compound, symmetry, method, threshold energy hν for an absorption coefficient of 1 per micron [eV]
CdKAs, #194, "r2SCAN+rVV10 with independent particles and HSE06's gap, where absorption reaches 1 per μm", 0.56